Formula	Case	Theory	Remark	Result
CHNH2(ads) → CNH2(ads) + H(ads) on the Ir(111) surface	-	harmonic transition-state theory on optB88-vdW//rev-vdW-DF2	the same calculation in rev-vdW-DF2 missed its lab check on barriers	log10 of the forward rate coefficient in s⁻¹ at 200 °C 5.7; log10 of the forward rate coefficient in s⁻¹ at 300 °C 7.2; log10 of the forward rate coefficient in s⁻¹ at 400 °C 8.3; log10 of the site-normalized backward rate constant in s⁻¹ at unit coverages, 300 °C 2.4
breakdown of Al(CH3)Cl already adsorbed on molybdenum (110) into AlCl* and CH3*	-	harmonic transition-state theory on optB88-vdW//rev-vdW-DF2	the same calculation in rev-vdW-DF2 missed its lab check on barriers; a pose with a barely broken bond is lower	log10 of the forward rate coefficient in s⁻¹ at 200 °C 9.1; log10 of the forward rate coefficient in s⁻¹ at 300 °C 9.6; log10 of the forward rate coefficient in s⁻¹ at 400 °C 9.9
CH3CHC(ads) → CH2CHC(ads) + H(ads) on the Ru(10-15) surface	-	harmonic transition-state theory on rev-vdW-DF2	this method missed its lab check on barriers	log10 of the forward rate coefficient in s⁻¹ at 200 °C 12.7; log10 of the forward rate coefficient in s⁻¹ at 300 °C 12.7; log10 of the forward rate coefficient in s⁻¹ at 400 °C 12.7; log10 of the site-normalized backward rate constant in s⁻¹ at unit coverages, 300 °C 7.3
MoONCl3* dissociation to MoONCl2* and Cl* on the Mo/N termination of β-Mo2N(001)	-	harmonic transition-state theory on RPBE//rev-vdW-DF2	-	log10 of the forward rate coefficient in s⁻¹ at 200 °C 9.3; log10 of the forward rate coefficient in s⁻¹ at 300 °C 9.9; log10 of the forward rate coefficient in s⁻¹ at 400 °C 10.4; log10 of the site-normalized backward rate constant in s⁻¹ at unit coverages, 300 °C -5.6
CHOH* → HCO* + H* on the Si-terminated TaSi2(10-12) surface	-	harmonic transition-state theory on r2SCAN+rVV10//rev-vdW-DF2	the same calculation in rev-vdW-DF2 missed its lab check on barriers; the surface itself rearranges	log10 of the forward rate coefficient in s⁻¹ at 200 °C 8.9; log10 of the forward rate coefficient in s⁻¹ at 300 °C 9.6; log10 of the forward rate coefficient in s⁻¹ at 400 °C 10.1; log10 of the site-normalized backward rate constant in s⁻¹ at unit coverages, 300 °C 3.0
CH2CCHC* dissociation to CHCCHC* + H* on the IrAl(110) surface exposing both Al and Ir	-	harmonic transition-state theory on optB88-vdW//rev-vdW-DF2	the same calculation in rev-vdW-DF2 missed its lab check on barriers	log10 of the forward rate coefficient in s⁻¹ at 200 °C 5.5; log10 of the forward rate coefficient in s⁻¹ at 300 °C 7.0; log10 of the forward rate coefficient in s⁻¹ at 400 °C 8.0; log10 of the site-normalized backward rate constant in s⁻¹ at unit coverages, 300 °C 4.3
the reaction BHOC(CH3)(CHC(CH3)(O))* → acac* + BH* on Rh(211)	acac: acetylacetonate	harmonic transition-state theory on optB88-vdW//rev-vdW-DF2	the same calculation in rev-vdW-DF2 missed its lab check on barriers; a bond is so stretched that an adsorbate may be little more than its pieces; further bonds break past the saddle	log10 of the forward rate coefficient in s⁻¹ at 200 °C 6.8; log10 of the forward rate coefficient in s⁻¹ at 300 °C 7.8; log10 of the forward rate coefficient in s⁻¹ at 400 °C 8.5
the reaction CH3OH* → CH2OH* + H* on Ni-terminated δ-Ni2Si(100) (axes b < a < c)	-	harmonic transition-state theory on rev-vdW-DF2	this method missed its lab check on barriers	log10 of the forward rate coefficient in s⁻¹ at 200 °C 3.6; log10 of the forward rate coefficient in s⁻¹ at 300 °C 5.0; log10 of the forward rate coefficient in s⁻¹ at 400 °C 6.1; log10 of the site-normalized backward rate constant in s⁻¹ at unit coverages, 300 °C 8.9; common logarithm of the reaction probability per molecule striking the surface from the gas at 300 °C -4.2
CH3CH(CH3)NC(CH3)O(ads) → CH3C(CH3)NC(CH3)O(ads) + H(ads) on the Cu(111) surface	-	harmonic transition-state theory on optB88-vdW//rev-vdW-DF2	the same calculation in rev-vdW-DF2 missed its lab check on barriers	log10 of the forward rate coefficient in s⁻¹ at 200 °C 0.6; log10 of the forward rate coefficient in s⁻¹ at 300 °C 2.8; log10 of the forward rate coefficient in s⁻¹ at 400 °C 4.4; log10 of the site-normalized backward rate constant in s⁻¹ at unit coverages, 300 °C 10.4
reaction NiCl* + H* → Ni* + HCl* on Ni(111)	-	harmonic transition-state theory on RPBE//rev-vdW-DF2	probably too high; only an estimate, as no saddle converged	log10 of the forward rate coefficient in s⁻¹ per surface site at 200 °C, for unit coverages of the reactants -1.5; log10 of the forward rate coefficient in s⁻¹ per surface site at 300 °C, for unit coverages of the reactants 1.5; log10 of the forward rate coefficient in s⁻¹ per surface site at 400 °C, for unit coverages of the reactants 3.7
the reaction Al(CH3CH(CH2)CH3)(CH3O)* → Al(CH3O)* + CH3CH(CH2)CH3* on Al-terminated Al3Ta(110)	-	harmonic transition-state theory on optB88-vdW//rev-vdW-DF2	the same calculation in rev-vdW-DF2 missed its lab check on barriers; no saddle, and the path may rise further	log10 of the forward rate coefficient in s⁻¹ at 200 °C 1.8; log10 of the forward rate coefficient in s⁻¹ at 300 °C 3.8; log10 of the forward rate coefficient in s⁻¹ at 400 °C 5.3; log10 of the site-normalized backward rate constant in s⁻¹ at unit coverages, 300 °C 11.5
AlH2I* dissociation to AlH2* + I* on the (110) face of the γ phase of TiAl, Al-terminated	-	harmonic transition-state theory on optB88-vdW//rev-vdW-DF2	the same calculation in rev-vdW-DF2 missed its lab check on barriers; a bond is so stretched that an adsorbate may be little more than its pieces	log10 of the forward rate coefficient in s⁻¹ at 200 °C 8.9; log10 of the forward rate coefficient in s⁻¹ at 300 °C 9.6; log10 of the forward rate coefficient in s⁻¹ at 400 °C 10.1
decomposition of adsorbed Al(C2H5)2F to adsorbed Al(C2H5)F and adsorbed C2H5 on Al/Rh-terminated RhAl(110)	-	harmonic transition-state theory on optB88-vdW//rev-vdW-DF2	the same calculation in rev-vdW-DF2 missed its lab check on barriers	log10 of the forward rate coefficient in s⁻¹ at 200 °C 11.5; log10 of the forward rate coefficient in s⁻¹ at 300 °C 11.8; log10 of the forward rate coefficient in s⁻¹ at 400 °C 12.0; log10 of the site-normalized backward rate constant in s⁻¹ at unit coverages, 300 °C 9.4; common logarithm of the reaction probability per molecule striking the surface from the gas at 300 °C 0.0
the reaction SiClN(C(CH3)(NCH3))(CH3)* → SiN(C(CH3)(NCH3))(CH3)* + Cl* on Ni/Si-terminated NiSi(111)	-	harmonic transition-state theory on r2SCAN+rVV10//rev-vdW-DF2	the same calculation in rev-vdW-DF2 missed its lab check on barriers; the surface itself rearranges	log10 of the forward rate coefficient in s⁻¹ at 200 °C 12.3; log10 of the forward rate coefficient in s⁻¹ at 300 °C 12.5; log10 of the forward rate coefficient in s⁻¹ at 400 °C 12.6; log10 of the site-normalized backward rate constant in s⁻¹ at unit coverages, 300 °C 1.8
reaction TiCpCl3* + SiH3* → TiCpCl2* + SiH3Cl* on Si-terminated C54-TiSi2(111)	-	harmonic transition-state theory on r2SCAN+rVV10//rev-vdW-DF2	the same calculation in rev-vdW-DF2 missed its lab check on barriers; only an estimate, as no saddle converged	log10 of the forward rate coefficient in s⁻¹ per surface site at 200 °C, for unit coverages of the reactants 7.2; log10 of the forward rate coefficient in s⁻¹ per surface site at 300 °C, for unit coverages of the reactants 8.0; log10 of the forward rate coefficient in s⁻¹ per surface site at 400 °C, for unit coverages of the reactants 8.5
SiI2OC(CH3)(CHC(CH3)(O))(a) fragmentation to acac(a) + SiI2(a) on (011)-oriented, Si-terminated RhSi (MnP type, axes chosen so that b < a < c)	acac: acetylacetonate	harmonic transition-state theory on rev-vdW-DF2	this method missed its lab check on barriers	log10 of the forward rate coefficient in s⁻¹ at 200 °C 0.6; log10 of the forward rate coefficient in s⁻¹ at 300 °C 3.0; log10 of the forward rate coefficient in s⁻¹ at 400 °C 4.7; log10 of the site-normalized backward rate constant in s⁻¹ at unit coverages, 300 °C 6.8